First-principles data

hexagonal La2O3 in P-3m1, Hf on La's site next to interstitial H, charge +2, C1 symmetry | r²SCAN | length of the defect's H-O bond: 0.988 Å | H···A distance (A = nearest acceptor faced by the defect H, here O): 1.676 Å | net integrated spin magnetization: 0 Bohr magnetons